Relaxed structures from a DFT study of these cases:
- dimethylbis(methylcyclopentadienyl)hafnium adsorbed on a full inhibitor layer of butanethiol (bound by BuSH → C4H9S* + ½ H2; 5.7 per nm²) on bare Ru(0001)
- the reaction [C4H9S]* + Hf(MeCp)2Me2 → Me* + [C4H9S]Hf(MeCp)2Me (Hf(MeCp)2Me2 = dimethylbis(methylcyclopentadienyl)hafnium) at a full inhibitor layer of butanethiol (bound by BuSH → C4H9S* + ½ H2; 5.7 per nm²) on bare Ru(0001)
- the reaction Hf(MeCp)2Me2 → C14H19Hf* + H* (by C-H scission; Hf(MeCp)2Me2 = dimethylbis(methylcyclopentadienyl)hafnium) at a full inhibitor layer of butanethiol (bound by BuSH → C4H9S* + ½ H2; 5.7 per nm²) on bare Ru(0001)
- the reaction Hf(MeCp)2Me2 → Hf(MeCp)Me2* + MeCp* (Hf(MeCp)2Me2 = dimethylbis(methylcyclopentadienyl)hafnium) at a full inhibitor layer of butanethiol (bound by BuSH → C4H9S* + ½ H2; 5.7 per nm²) on bare Ru(0001)
- dimethylbis(methylcyclopentadienyl)hafnium adsorbed on a full inhibitor layer of butanethiol (bound by BuSH → C4H9S* + ½ H2; 5.7 per nm²), less one molecule per cell, on bare Ru(0001)
- the reaction Hf(MeCp)2Me2 → C14H19Hf* + H* (by C-H scission; Hf(MeCp)2Me2 = dimethylbis(methylcyclopentadienyl)hafnium) at a full inhibitor layer of butanethiol (bound by BuSH → C4H9S* + ½ H2; 5.7 per nm²), less one molecule per cell, on bare Ru(0001)
- the reaction [C4H9S]* + Hf(MeCp)2Me2 → Me* + [C4H9S]Hf(MeCp)2Me (Hf(MeCp)2Me2 = dimethylbis(methylcyclopentadienyl)hafnium) at a full inhibitor layer of butanethiol (bound by BuSH → C4H9S* + ½ H2; 5.7 per nm²), less one molecule per cell, on bare Ru(0001)
- the reaction Hf(MeCp)2Me2 → Hf(MeCp)Me2* + MeCp* (Hf(MeCp)2Me2 = dimethylbis(methylcyclopentadienyl)hafnium) at a full inhibitor layer of butanethiol (bound by BuSH → C4H9S* + ½ H2; 5.7 per nm²), less one molecule per cell, on bare Ru(0001)

They can include metastable forms and reference structures, such as a clean host or a free molecule. Learned potentials proposed many of the starting structures, and made any amorphous part.

A slab (C46H92HfRu100S8), relaxed in r2SCAN+rVV10 with the first 50 atoms held:
247
Lattice="13.485 0 0 -6.7425 11.6784 0 0 0 32.5" pbc="T T F"
Ru 0 1.557 6
Ru 2.697 1.557 6
Ru 5.394 1.557 6
Ru 8.091 1.557 6
Ru 10.788 1.557 6
Ru -1.349 3.893 6
Ru 1.348 3.893 6
Ru 4.045 3.893 6
Ru 6.742 3.893 6
Ru 9.439 3.893 6
Ru -2.697 6.229 6
Ru 0 6.229 6
Ru 2.697 6.229 6
Ru 5.394 6.229 6
Ru 8.091 6.229 6
Ru -4.046 8.564 6
Ru -1.349 8.564 6
Ru 1.348 8.564 6
Ru 4.045 8.564 6
Ru 6.742 8.564 6
Ru -5.394 10.9 6
Ru -2.697 10.9 6
Ru 0 10.9 6
Ru 2.697 10.9 6
Ru 5.394 10.9 6
Ru 1.348 0.779 8.126
Ru 4.045 0.779 8.126
Ru 6.742 0.779 8.126
Ru 9.439 0.779 8.126
Ru 12.136 0.779 8.126
Ru 0 3.114 8.126
Ru 2.697 3.114 8.126
Ru 5.394 3.114 8.126
Ru 8.091 3.114 8.126
Ru 10.788 3.114 8.126
Ru -1.349 5.45 8.126
Ru 1.348 5.45 8.126
Ru 4.045 5.45 8.126
Ru 6.742 5.45 8.126
Ru 9.439 5.45 8.126
Ru -2.697 7.786 8.126
Ru 0 7.786 8.126
Ru 2.697 7.786 8.126
Ru 5.394 7.786 8.126
Ru 8.091 7.786 8.126
Ru -4.046 10.121 8.126
Ru -1.349 10.121 8.126
Ru 1.348 10.121 8.126
Ru 4.045 10.121 8.126
Ru 6.742 10.121 8.126
Ru 5.388 1.559 10.236
Ru 8.096 1.553 10.246
Ru 10.789 1.56 10.234
Ru -1.36 3.89 10.243
Ru 6.738 3.899 10.249
Ru -2.706 6.242 10.229
Ru -0.006 6.225 10.23
Ru 5.4 6.233 10.247
Ru -4.046 8.571 10.235
Ru 4.054 8.563 10.232
Ru -2.7 10.905 10.237
Ru 0.006 10.906 10.247
Ru 2.706 10.905 10.237
Ru 0.008 1.545 10.26
Ru 2.684 1.561 10.26
Ru 1.36 3.882 10.254
Ru 4.041 3.887 10.257
Ru 9.446 3.895 10.255
Ru 2.697 6.229 10.261
Ru 8.094 6.231 10.253
Ru -1.355 8.556 10.256
Ru 1.354 8.557 10.251
Ru 6.744 8.564 10.257
Ru -5.388 10.908 10.251
Ru 5.394 10.9 10.265
Ru 1.351 0.774 12.305
Ru 4.028 0.764 12.319
Ru 6.787 0.777 12.315
Ru 9.455 0.765 12.312
Ru 0.011 3.118 12.318
Ru 5.411 3.103 12.318
Ru 10.789 3.102 12.325
Ru 8.085 3.161 12.314
Ru -1.354 5.449 12.288
Ru 4.042 5.415 12.326
Ru 9.427 5.427 12.32
Ru 1.323 5.47 12.306
Ru 6.744 5.466 12.28
Ru -2.696 7.765 12.326
Ru 0.004 7.797 12.323
Ru 2.697 7.763 12.322
Ru 5.433 7.76 12.334
Ru 8.069 7.792 12.333
Ru -4.041 10.134 12.307
Ru -1.34 10.117 12.304
Ru 1.344 10.134 12.316
Ru 4.048 10.12 12.32
Ru 6.762 10.159 12.288
Ru 12.184 0.747 12.355
Ru 2.698 3.136 12.368
S 5.391 1.496 14.021
S 4.068 8.537 13.993
S 0.019 9.327 14.048
S 10.75 1.541 14.074
S -0.171 4.638 14.059
S -4.077 8.62 14.07
S 3.574 4.277 14.321
S 8.622 4.403 14.277
H 7.163 6.31 14.797
H -4.235 11.416 14.849
H -5.82 10.734 15.065
H 6.451 4.768 15.314
C 7.375 5.35 15.282
H 2.36 6.168 15.263
H 8.827 1.379 15.463
H -1.969 4.072 15.465
H 5.167 10.559 15.487
C 2.578 5.154 15.61
C -4.846 10.843 15.56
C 9.883 1.209 15.689
H 1.597 1.841 15.719
H 3.815 1.802 15.747
C -1.003 4.522 15.692
H 1.636 4.614 15.704
H -1.773 6.515 15.721
C -4.216 9.478 15.732
C 4.831 1.402 15.774
C 4.171 8.694 15.82
H 10.037 0.141 15.853
C 0.155 9.147 15.875
H 4.783 0.333 16.006
H 0.86 8.328 16.04
H 0.039 1.156 16.123
H 3.166 8.985 16.141
H 6.207 9.306 16.135
H -3.189 9.541 16.105
H 0.053 11.273 16.056
H 4.392 7.697 16.205
H -0.834 8.822 16.21
C 5.202 9.737 16.215
H -0.413 3.826 16.298
H 1.642 10.62 16.33
C -1.154 5.872 16.36
H -0.174 6.355 16.442
H -4.792 8.812 16.382
C 1.051 1.312 16.509
H 5.692 3.23 16.451
H 8.938 6.086 16.547
C 0.582 10.446 16.535
H 10.164 3.108 16.608
H 6.741 1.839 16.672
C 5.7 2.175 16.741
C 7.98 5.561 16.661
H 4.307 5.594 16.812
C -5.022 11.658 16.834
C 10.353 2.058 16.851
C 3.323 5.128 16.929
H 11.434 1.952 16.999
H 8.213 4.584 17.106
H 3.513 4.087 17.213
H 6.841 7.314 17.153
H 2.694 0.151 17.309
H 0.991 1.969 17.381
C 7.078 6.344 17.605
C 4.95 10.281 17.617
H -5.621 11.092 17.56
H -2.733 5.208 17.659
C -1.777 5.732 17.747
H 6.124 5.819 17.707
H 3.931 10.678 17.65
H 2.424 6.882 17.784
H -2.658 7.713 17.844
H 5.606 11.139 17.788
H 8.542 1.707 17.948
C 2.549 5.824 18.044
C 0.323 10.462 18.041
C 9.619 1.722 18.148
H 1.536 5.404 18.097
C 5.194 2.034 18.175
H 4.127 2.291 18.204
H -0.743 10.276 18.219
H -1.14 5.094 18.372
C -1.994 7.073 18.434
H 0.525 11.469 18.42
H 9.881 0.71 18.475
H 5.254 0.985 18.482
H 0.971 8.433 18.495
H -1.049 7.609 18.561
H 4.462 8.396 18.583
H 6.15 8.869 18.739
C 5.128 9.252 18.722
H 2.226 9.651 18.693
C 1.158 9.457 18.823
H 5.876 3.965 18.878
H 8.617 7.138 18.914
H 0.016 0.629 19.024
H 9.556 3.713 19.002
C 7.707 6.536 18.978
H 7.018 2.657 19.175
C 5.956 2.912 19.158
C 9.922 2.717 19.261
H -3.105 10.926 19.262
H 10.998 2.792 19.438
H 7.979 5.572 19.417
C 3.23 5.696 19.401
H 4.239 6.117 19.377
H -2.442 6.949 19.422
H 1.208 2.943 19.671
H 3.325 4.647 19.695
H 7.029 7.033 19.676
H 4.914 9.677 19.705
H -5.666 10.084 19.692
C -0.172 1.211 19.911
H 0.938 9.504 19.892
H -2.351 9.575 20.105
C 0.443 2.439 20.242
H 9.45 2.421 20.201
H 5.566 2.806 20.172
H 2.671 6.215 20.183
C -2.824 10.551 20.248
H 3.409 1.718 20.388
C -5.341 10.156 20.719
H -2.075 11.226 20.667
H 11.746 0.032 20.98
C 12.399 0.891 20.951
C -4.014 10.417 21.138
C 3.105 1.789 21.438
C -0.08 2.863 21.483
H 2.985 2.856 21.662
Hf 1.211 0.681 21.882
C -1.044 1.922 21.919
H 6.284 9.721 21.879
C 7.336 9.963 21.871
H 3.939 1.413 22.039
H 0.216 3.748 22.026
C -4.018 10.417 22.553
H 10.658 2.602 22.867
C -5.323 10.12 23.005
C 11.564 2.043 23.119
H -3.163 10.625 23.18
H 11.254 1.065 23.491
H -1.421 2.572 23.93
C 1.108 1.242 24.047
H -5.637 10.057 24.035
H 1.047 2.329 24.164
H 0.264 0.814 24.597
H 2.018 0.904 24.557

A slab (C46H92HfRu100S8), relaxed in r2SCAN+rVV10 with the first 50 atoms held:
247
Lattice="13.485 0 0 -6.7425 11.6784 0 0 0 32.5" pbc="T T F"
Ru 0 1.557 6
Ru 2.697 1.557 6
Ru 5.394 1.557 6
Ru 8.091 1.557 6
Ru 10.788 1.557 6
Ru -1.349 3.893 6
Ru 1.348 3.893 6
Ru 4.045 3.893 6
Ru 6.742 3.893 6
Ru 9.439 3.893 6
Ru -2.697 6.229 6
Ru 0 6.229 6
Ru 2.697 6.229 6
Ru 5.394 6.229 6
Ru 8.091 6.229 6
Ru -4.046 8.564 6
Ru -1.349 8.564 6
Ru 1.348 8.564 6
Ru 4.045 8.564 6
Ru 6.742 8.564 6
Ru -5.394 10.9 6
Ru -2.697 10.9 6
Ru 0 10.9 6
Ru 2.697 10.9 6
Ru 5.394 10.9 6
Ru 1.348 0.779 8.126
Ru 4.045 0.779 8.126
Ru 6.742 0.779 8.126
Ru 9.439 0.779 8.126
Ru 12.136 0.779 8.126
Ru 0 3.114 8.126
Ru 2.697 3.114 8.126
Ru 5.394 3.114 8.126
Ru 8.091 3.114 8.126
Ru 10.788 3.114 8.126
Ru -1.349 5.45 8.126
Ru 1.348 5.45 8.126
Ru 4.045 5.45 8.126
Ru 6.742 5.45 8.126
Ru 9.439 5.45 8.126
Ru -2.697 7.786 8.126
Ru 0 7.786 8.126
Ru 2.697 7.786 8.126
Ru 5.394 7.786 8.126
Ru 8.091 7.786 8.126
Ru -4.046 10.121 8.126
Ru -1.349 10.121 8.126
Ru 1.348 10.121 8.126
Ru 4.045 10.121 8.126
Ru 6.742 10.121 8.126
Ru 8.093 1.55 10.22
Ru 5.39 1.551 10.239
Ru 10.793 1.556 10.235
Ru 6.733 3.898 10.25
Ru 9.449 3.888 10.249
Ru -2.696 6.236 10.231
Ru -0.006 6.226 10.234
Ru 5.4 6.233 10.217
Ru 8.08 6.23 10.241
Ru -4.042 8.565 10.232
Ru -1.338 8.552 10.239
Ru 4.053 8.568 10.236
Ru 6.736 8.563 10.246
Ru 0.013 10.901 10.244
Ru 2.699 10.901 10.226
Ru 0.014 1.558 10.279
Ru 2.671 1.559 10.268
Ru -1.353 3.889 10.268
Ru 1.351 3.882 10.259
Ru 4.038 3.891 10.258
Ru 2.699 6.236 10.263
Ru 1.359 8.561 10.264
Ru -5.39 10.924 10.278
Ru -2.695 10.9 10.255
Ru 5.401 10.908 10.253
Ru 4.053 0.772 12.302
Ru 6.772 0.776 12.299
Ru 9.431 0.762 12.267
Ru 5.397 3.104 12.306
Ru 8.067 3.13 12.292
Ru 10.773 3.105 12.322
Ru 4.053 5.44 12.302
Ru 6.779 5.447 12.306
Ru -1.336 5.46 12.301
Ru 1.354 5.48 12.29
Ru 9.429 5.454 12.297
Ru -2.687 7.765 12.298
Ru 0.024 7.809 12.33
Ru 2.705 7.771 12.312
Ru 5.397 7.779 12.307
Ru 8.083 7.788 12.303
Ru -4.034 10.129 12.299
Ru -1.332 10.114 12.297
Ru 1.346 10.111 12.322
Ru 4.065 10.096 12.314
Ru 6.741 10.13 12.28
Ru 12.107 0.741 12.367
Ru -0.027 3.197 12.39
Ru 2.681 3.157 12.353
Ru 1.409 0.734 12.47
H 0.019 1.593 13.287
S 5.43 1.406 14.045
S -4.032 8.456 14.014
S 10.632 1.412 14.09
S 8.088 4.618 14.128
S 4.377 8.722 14.179
S 0.161 9.269 14.16
S 3.55 4.329 14.267
S -0.411 4.666 14.252
C 1.623 0.127 14.616
H -5.761 10.92 14.696
H -4.086 11.47 14.724
H -2.653 4.831 15.141
H 2.684 6.369 15.227
H 6.545 8.615 15.212
H 8.777 0.474 15.286
H 6.643 6.041 15.43
H 6.14 4.346 15.474
H 9.493 6.677 15.54
C 5.613 9.087 15.532
C 9.819 0.614 15.58
H -1.833 3.352 15.648
C -1.725 4.43 15.551
H 1.669 4.973 15.639
C 6.995 5.017 15.585
C 2.697 5.329 15.562
H 1.968 8.556 15.558
H 5.76 10.169 15.556
C 5.358 0.678 15.733
C 1.257 1.096 15.655
C -4.023 7.757 15.701
H 3.545 11.308 15.678
H -0.759 11.465 15.68
C 0.898 8.654 15.763
H 4.323 0.361 15.875
H 12.579 0.711 15.881
H 0.477 7.656 15.915
H 8.501 8.026 16.147
C -0.042 1.279 16.185
H 3.153 2.147 16.151
H -1.932 7.866 16.16
C 2.096 2.023 16.331
H -2.817 9.342 16.474
H 9.546 2.468 16.59
C -2.877 8.256 16.551
H 6.849 1.907 16.682
H 5.225 2.568 16.749
H 4.469 5.529 16.75
H 4.705 7.538 16.684
H 1.015 10.574 16.715
C 9.972 1.482 16.805
C 5.796 1.635 16.824
H -1.376 6.16 16.794
H -5.002 10.268 16.774
C 7.71 4.857 16.911
C -1.335 5.072 16.871
C 3.446 5.17 16.871
C 5.107 8.542 16.85
C 0.629 9.575 16.942
H 11.031 1.636 17.006
H 8.174 3.868 16.972
H 8.522 5.586 16.973
C -0.025 2.37 17.084
H 3.539 4.109 17.119
H -0.296 4.828 17.098
H -0.451 9.677 17.089
C 1.3 2.838 17.17
H 4.265 9.157 17.191
H -3.523 10.936 17.448
H -0.853 2.742 17.656
H 6.937 7.76 17.662
C -4.559 10.68 17.685
H 1.634 3.653 17.787
H 8.26 0.728 17.858
H 11.105 3.517 17.943
H 10.256 5.003 17.925
H 1.676 5.848 17.9
H 6.143 5.934 17.895
H 2.993 6.984 17.915
C 6.172 8.494 17.94
H 5.3 11.149 17.876
C 9.324 0.888 18.047
C -2.223 4.591 18.022
C 2.765 5.922 18.012
C -3.111 7.847 18.003
H 6.683 9.452 17.996
H 6.08 4.215 18.149
C 6.766 5.061 18.091
H -3.042 6.767 18.09
H 2.367 9.018 18.069
H 6.1 0.035 18.222
C 5.569 0.991 18.189
C 1.283 9.05 18.222
H 3.018 11.58 18.236
H 4.507 0.746 18.267
H -4.142 8.094 18.267
Hf 1.081 0.752 18.395
H 0.977 8.01 18.37
H -4.534 9.908 18.453
H -1.134 8.164 18.805
C 5.79 11.567 18.759
H -2.179 9.582 18.889
C -2.157 8.494 18.986
H 11.926 0.74 19.08
H 9.068 2.759 19.101
C 9.494 1.77 19.276
H 7.033 2.141 19.298
H 5.086 7.175 19.28
C 5.578 8.147 19.296
C 5.99 1.842 19.377
H 5.401 2.758 19.449
C -1.642 4.909 19.391
C 7.484 5.258 19.418
C 3.16 5.429 19.398
H 8.115 6.151 19.387
H 1.32 10.874 19.416
H 10.545 1.918 19.526
H 3.41 2.434 19.537
H -0.685 4.396 19.521
H 4.243 5.322 19.493
H -1.455 5.977 19.514
C 0.988 9.841 19.493
H 2.725 4.451 19.607
H 4.826 8.886 19.584
H 5.735 10.835 19.567
H 8.127 4.411 19.661
H -0.076 9.853 19.726
C 2.65 1.81 19.976
H -2.408 8.242 20.02
H 6.34 8.12 20.077
H -3.113 11.489 20.074
H 9.005 1.341 20.153
H -2.306 4.588 20.197
H 6.776 5.38 20.24
H 2.823 6.112 20.181
C 2.767 0.432 20.264
H 5.865 1.299 20.316
H 0.955 3.227 20.304
H 1.507 9.392 20.344
C 1.354 2.226 20.373
H -5.069 9.525 20.637
C -5.191 11.663 20.828
C 0.683 1.099 20.893
H -0.331 1.078 21.262
C -5.482 10.281 21.31
H 6.931 10.109 21.397
H -5.039 10.115 22.296

A slab (C46H92HfRu100S8), relaxed in r2SCAN+rVV10 with the first 50 atoms held:
247
Lattice="13.485 0 0 -6.7425 11.6784 0 0 0 32.5" pbc="T T F"
Ru 0 1.557 6
Ru 2.697 1.557 6
Ru 5.394 1.557 6
Ru 8.091 1.557 6
Ru 10.788 1.557 6
Ru -1.349 3.893 6
Ru 1.348 3.893 6
Ru 4.045 3.893 6
Ru 6.742 3.893 6
Ru 9.439 3.893 6
Ru -2.697 6.229 6
Ru 0 6.229 6
Ru 2.697 6.229 6
Ru 5.394 6.229 6
Ru 8.091 6.229 6
Ru -4.046 8.564 6
Ru -1.349 8.564 6
Ru 1.348 8.564 6
Ru 4.045 8.564 6
Ru 6.742 8.564 6
Ru -5.394 10.9 6
Ru -2.697 10.9 6
Ru 0 10.9 6
Ru 2.697 10.9 6
Ru 5.394 10.9 6
Ru 1.348 0.779 8.126
Ru 4.045 0.779 8.126
Ru 6.742 0.779 8.126
Ru 9.439 0.779 8.126
Ru 12.136 0.779 8.126
Ru 0 3.114 8.126
Ru 2.697 3.114 8.126
Ru 5.394 3.114 8.126
Ru 8.091 3.114 8.126
Ru 10.788 3.114 8.126
Ru -1.349 5.45 8.126
Ru 1.348 5.45 8.126
Ru 4.045 5.45 8.126
Ru 6.742 5.45 8.126
Ru 9.439 5.45 8.126
Ru -2.697 7.786 8.126
Ru 0 7.786 8.126
Ru 2.697 7.786 8.126
Ru 5.394 7.786 8.126
Ru 8.091 7.786 8.126
Ru -4.046 10.121 8.126
Ru -1.349 10.121 8.126
Ru 1.348 10.121 8.126
Ru 4.045 10.121 8.126
Ru 6.742 10.121 8.126
Ru 8.095 1.55 10.22
Ru 5.388 1.552 10.234
Ru 10.793 1.556 10.239
Ru 6.732 3.898 10.244
Ru 9.45 3.888 10.249
Ru -2.699 6.232 10.238
Ru -0.004 6.223 10.23
Ru 5.397 6.24 10.227
Ru 8.08 6.231 10.237
Ru -4.043 8.566 10.233
Ru -1.344 8.553 10.243
Ru 4.052 8.563 10.233
Ru -2.702 10.908 10.243
Ru 0.008 10.901 10.238
Ru 2.704 10.897 10.239
Ru 0.015 1.559 10.28
Ru 2.68 1.563 10.267
Ru -1.354 3.889 10.256
Ru 1.351 3.882 10.269
Ru 4.037 3.894 10.253
Ru 2.693 6.231 10.269
Ru 1.355 8.555 10.252
Ru 6.738 8.57 10.25
Ru -5.387 10.92 10.261
Ru 5.4 10.905 10.26
Ru 4.06 0.766 12.31
Ru 6.776 0.772 12.289
Ru 9.436 0.774 12.274
Ru 12.114 0.768 12.332
Ru 5.398 3.099 12.301
Ru 8.071 3.13 12.288
Ru 10.779 3.099 12.323
Ru -1.336 5.446 12.299
Ru 4.054 5.437 12.314
Ru 6.781 5.45 12.308
Ru 1.337 5.494 12.299
Ru 9.431 5.452 12.299
Ru -2.676 7.748 12.311
Ru 0.012 7.818 12.311
Ru 2.703 7.762 12.339
Ru 5.413 7.773 12.314
Ru 8.079 7.792 12.3
Ru -4.025 10.117 12.3
Ru -1.343 10.103 12.295
Ru 1.355 10.12 12.308
Ru 4.059 10.121 12.319
Ru 6.757 10.146 12.297
Ru 1.334 0.715 12.428
Ru -0.046 3.166 12.377
Ru 2.706 3.167 12.391
H 1.352 2.323 13.311
S 5.456 1.451 14.018
S -4.052 8.477 14.024
S 10.666 1.432 14.109
S 8.076 4.616 14.117
S 4.099 8.534 14.052
S 0.025 9.359 14.086
S -0.416 4.632 14.242
S 3.621 4.32 14.303
H 7.21 10.721 14.531
C -5.565 11.575 14.473
H -4.561 11.157 14.589
H 8.687 0.55 15.182
H -2.612 4.874 15.236
H 2.608 6.229 15.391
C 9.729 0.59 15.507
H 6.175 4.274 15.513
H 6.695 5.955 15.544
H 3.378 11.247 15.501
C 0.894 0.841 15.563
C -1.686 4.416 15.591
H 1.639 4.77 15.613
C 7.044 4.925 15.631
C 2.655 5.164 15.634
H 8.172 7.284 15.639
H -0.749 7.741 15.634
H 1.021 7.817 15.602
C 5.335 0.869 15.749
H 2.738 2.079 15.659
H -1.839 3.34 15.672
H 4.785 6.967 15.68
C -4.628 8.125 15.737
C 4.801 8.059 15.698
C 0.108 8.416 15.671
H 5.843 8.388 15.669
H -1.017 11.529 15.703
H 4.27 0.814 15.961
H -5.198 9.014 16.02
C 1.764 1.846 16.065
H 12.365 0.237 16.212
C -0.286 0.908 16.336
H -3.612 10.793 16.321
H -3.003 6.922 16.436
H 7.112 1.775 16.566
C -3.525 7.838 16.731
H -2.794 8.648 16.718
C 9.913 1.288 16.835
C 6.043 1.708 16.793
H 9.395 2.251 16.816
H 5.643 2.727 16.775
H -1.051 6.075 16.821
H 2.989 8.418 16.802
H 0.896 10.055 16.813
C 7.812 4.691 16.917
C -1.186 4.993 16.9
H 8.76 5.234 16.87
C 4.063 8.625 16.891
C 0.088 9.317 16.887
H 4.173 9.713 16.898
H -0.853 9.875 16.905
H 10.964 1.523 16.975
H 8.075 3.635 17.002
C 3.328 4.905 16.973
H 4.349 5.299 16.958
C 1.098 2.561 17.081
H 3.44 3.825 17.127
H -0.198 4.582 17.098
H 6.608 9.992 17.249
C -0.179 1.974 17.264
C -3.69 10.921 17.403
H 1.494 3.387 17.639
H -4.193 10.021 17.786
H -2.692 10.894 17.829
H 10.948 3.673 17.948
H 3.058 11.108 17.916
H 8.349 0.39 18.023
C 9.439 0.457 18.025
H -0.922 2.293 17.977
H 2.543 6.608 17.999
H 6.066 4.549 18.145
C -2.108 4.67 18.08
C 7.005 5.109 18.146
H 1.511 5.226 18.106
H -2.959 5.352 18.082
C 2.562 5.527 18.138
H 6.722 6.163 18.051
C -4.136 7.685 18.128
H 6.206 0.068 18.161
Hf 1.389 0.451 18.188
C 5.802 1.084 18.165
H 8.887 6.705 18.188
H 4.537 6.963 18.154
H -0.587 7.784 18.223
H 1.147 7.944 18.151
C 4.62 8.046 18.188
H 5.687 8.261 18.23
H 8.518 8.389 18.24
C 0.22 8.521 18.181
C 6.67 10.453 18.24
H 4.726 0.973 18.289
H 5.659 10.792 18.489
H 6.932 9.673 18.956
H -2.321 7.185 19.207
H 7.433 2.003 19.258
C -3.164 7.869 19.28
H -2.766 8.886 19.292
C 9.938 1.021 19.35
H 11.028 0.959 19.403
C 6.36 1.845 19.351
C -1.386 4.737 19.42
C 3.949 8.579 19.445
C 0.195 9.384 19.434
H 1.014 10.109 19.429
H 9.667 2.075 19.464
H 5.89 2.825 19.456
H -0.659 3.926 19.504
H 8.174 3.898 19.524
C 7.719 4.887 19.479
C 3.15 5.19 19.501
H -0.834 5.674 19.533
H 2.882 8.347 19.462
H 4.052 9.664 19.518
H -0.74 9.943 19.511
H 4.192 5.509 19.58
H 3.615 2.082 19.662
H 3.128 4.116 19.682
H 8.513 5.612 19.653
C 2.758 1.51 19.979
H 1.128 3.02 20.018
H 9.528 0.478 20.205
C 1.45 2.002 20.172
H -3.648 7.685 20.243
C 2.753 0.129 20.3
H 6.186 1.296 20.281
H -2.078 4.652 20.261
H 7.019 4.965 20.315
H 2.595 5.674 20.308
H 4.395 8.143 20.343
H 0.292 8.777 20.337
H -3.135 11.148 20.269
C 0.637 0.925 20.582
C -5.297 11.444 20.694
H -0.421 0.97 20.801
H -5.222 9.295 20.764
H 6.685 9.985 21.161
C -5.723 10.13 21.257
H -5.474 10.079 22.32
